1. SnCa$_3$I$_8$ (R$\bar{3}$m): r²SCAN+rVV10 shifted to the HSE06 gap real part of the refractive index at 589 nm with the electric field perpendicular to c 2.27, RI at 589 nm (along c) 2.22